Simulation summary

| crystal | symmetry | system | method | remark | result |
|---|---|---|---|---|---|
| decomposition of chemisorbed or physisorbed AlH2Cl to surface-bound AlHCl and H on Al/Rh-terminated RhAl(110) | - | - | rev-vdW-DF2 | this method puts whole depositions too far uphill; a bond is so stretched that an adsorbate may be little more than its pieces | reaction energy for separately adsorbed reactants and products -0.17 eV |
| MgO | Fm-3m | B on Mg's site next to B on Mg's site, in its lowest form at each charge | hybrid DFT (HSE06) | not checked against measurements | E(2+/0) - E_VBM 3.71 eV; d(E_T − E_V)/dp, +2/0 level -12 meV/GPa; pressure derivative of the (+2/0) level depth below the conduction-band minimum 76 meV/GPa |
| TiAl (titanium aluminide) | No. 123 | N hopping between interstitial positions | r2SCAN+rVV10 on rescaled r2SCAN geometries | not checked against measurements; run without spin, though r2SCAN would give the crystal moments; reaching this path from the most stable site may cost more | energy barrier to diffusion parallel to the (001) plane uncorrected for zero-point vibrations 2.18 eV; E_m in the (001) plane (incl. r2SCAN ZPE) 2.16 eV |
| glassy InGaZnO4 | - | Zn atom (bonded to 5 O; 3.82 Å from the defect) at an O vacancy holding one H (charge +1; as H on metal; the missing O was bonded to 2 In, 1 Ga and 1 Zn; nearest metals Ga at 1.7 Å, In at 2.4 Å, Zn at 2.6 Å, In at 2.8 Å and Zn at 3.2 Å) | DFT (r2SCAN) | such values missed their lab check; a learned potential made the glass | C_Q (e²qQ/h) of ⁶⁷Zn 41.1 MHz; quadrupole asymmetry parameter η 0.67 |
| amorphous mixed oxide of indium, gallium and zinc in the atomic proportions 1:1:2 | - | O atom (neighbours Zn at 1.90 Å (which has 4 O), Zn at 1.92 Å (4 O), Zn at 1.97 Å (4 O), Zn at 2.05 Å (4 O)), sample 5, generated by quenching, no defect introduced | r2SCAN ΔSCF | not checked against measurements; a learned potential made the glass | O 1s core-level shift (CLS) from the mean O binding energy in the pristine film -0.02 eV |
| gaseous W(NMe2)⁻ | - | anion of: (dimethylamido)tungsten | ωB97M-V//ωB97X-D3(BJ) | - | spin multiplicity of the ground state 5 |
| elementary step CO2* → CO* + O* on O-covered Ru(10-15) with 8.9 preadsorbed O atoms per nm² | - | surface cell area 1.35 nm² | rev-vdW-DF2 | the barrier may be too high, as the path starts above the reactants' lowest state; the layer rearranges into a higher form than its reference, and a lower one may exist; the search may have missed a lower arrangement of the layer | transition-state C–O bond length for the bond being broken 1.60 angstrom; magnitude of the imaginary frequency at the transition state in the rigid-slab approximation 323 cm^-1; net Bader charge on the adsorbate in the activated complex -0.80 e; ZPE difference between transition state and initial state -0.07 eV |
| glassy Ga2O3 | - | H atom (neighbours Ga at 1.61 Å (which has 3 O), Ga at 1.77 Å (5 O); nearest O at 2.33 and 2.56 Å) at an O vacancy holding one H (charge +1; as H on metal; the missing O was bonded to 3 Ga; nearest metals Ga at 1.7 Å, Ga at 1.9 Å, Ga at 2.1 Å, Ga at 3.3 Å and Ga at 3.4 Å) | HSE06 on r2SCAN geometries | such values missed their lab check, which had only other elements; a learned potential made the glass | ²H quadrupole coupling constant C_Q 0.085 MHz; quadrupole asymmetry parameter η 0.43 |
| dissociative electron ionisation of an isolated HCN molecule giving neutral CH, N⁺ and 2 outgoing electrons | - | parent molecule: hydrogen cyanide | r2SCAN-D4//ωB97X-D3(BJ) | - | thermochemical threshold E_th(0 K) 24.35 eV |
| decomposition of chemisorbed or physisorbed CH3O to surface-bound HCHO and H on Co/Si-terminated CoSi(100) | - | - | rev-vdW-DF2 | - | transition-state C–H bond length for the bond being broken 1.65 angstrom; magnitude of the imaginary frequency at the transition state in the rigid-slab approximation 745 cm^-1; net Bader charge on the adsorbate in the activated complex -0.96 e; ZPE difference between transition state and initial state -0.15 eV |
| AlH2Br* → AlH2* + Br* on Mo(110) | - | - | r2SCAN+rVV10//rev-vdW-DF2 | this method puts whole depositions too far uphill | reaction energy for separately adsorbed reactants and products -0.41 eV |
| gaseous bis(bis(trimethylsilyl)amido)tin (Sn(hmds)2) | - | Si atom (bonded to N and 3 C; one of 4 alike), one molecule in free space | HSE06 ΔSCF on r2SCAN+rVV10 geometries | - | Si 2p3/2 core ionization energy (vacuum-level reference, calibrated using one measured peak) 105.60 eV; Si 2p3/2 core-level shift with respect to Si bound to 4 H atoms in gaseous SiH4 -1.50 eV |
| Si (silicon) | - | complex formed by a B substitutional and an interstitial Mn atom, charge state +1, C_3v symmetry | HSE06 at r2SCAN's lattice | - | average B–Si bond length (4 bonds of the defect B, 64-site supercell, single k-point) 2.159 angstrom |
| a-SiO2 (4.1 OH/nm²) | - | reaction O-H* + MoCl5 → O-MoCl4* + HCl at a full inhibitor layer of trimethoxy(phenyl)silane (bound by SiPh(OMe)3 + H* → SiC8H11O2* + CH4O; 2.1 per nm²), 10 Pa gas pressure, 1.45 nm² cell | transition-state theory on rev-vdW-DF2//r2SCAN+rVV10 | not checked against measurements; an unconfirmed saddle; one patch of a glass that a learned potential made; the slab has a lower form; with estimated vibrations | Arrhenius activation energy referenced to the adsorbed state at 400 °C 0.83 eV; decadic logarithm of the rate coefficient in s⁻¹ for reaction out of the adsorbed state at 400 °C 5.5; log10 of the reaction probability per surface collision at 400 °C -7.8 |
| rock-salt lutetium monotelluride | - | r²SCAN geometry | r2SCAN + SOC | without dispersion, so weakly bound layers or chains may lie too far apart; the lattice has imaginary phonons at 295 K in one or more functionals | ballistic conductance per unit area across the (001) plane 0.571 ×10¹⁵ S/m²; ballistic conductance per unit area across the (110) plane 0.643 ×10¹⁵ S/m²; ballistic conductance per unit area across the (111) plane 0.679 ×10¹⁵ S/m² |
| 2H-WS2 (space group P63/mmc) doped with 2.3×10²¹ cm⁻³ vanadium occupying 12.5% of the tungsten sites | - | bulk layered host at its undoped r2SCAN+rVV10 lattice constants, regularly spaced neutral dopants, without spin-orbit effects | TASK on r2SCAN+rVV10 geometries | not checked against measurements | Fermi level penetration into the valence band (rigid bands of the pure host, same hole density) 0.754 eV; DOS(E_F) of the pristine host under equivalent rigid-band hole doping 9.5e+21 per eV per cm³ |